Simulation summary

At the DFT (r2SCAN) level, the F-O pair (both atoms off-center substitutionals on Ni sites) in AlNi in Pm-3m (CsCl type structure, 108-site supercell) (remark: the two sharing one site, which wasn't tried, may be lower) shows a F-O distance (in the most stable configuration found) of 2.57 Å.